{"compound": "ordered AlSb0.75As0.25", "space_group": "#215", "system": "Al-site Sn (Sn_Al), atomically ordered alloy", "method": "r²SCAN+rVV10", "unpaired electrons (charge +1)": 0.0, "unpaired electrons (charge 0)": 1}
{"compound": "ordered Ga0.25Al0.75P", "space_group": "#215", "system": "As interstitial (As_i), atomically ordered alloy", "method": "r2SCAN meta-GGA", "remark": "the spin is unsure; a lower state may be missing", "unpaired electrons (charge +1)": 0.0, "unpaired electrons (charge -1)": 0.0}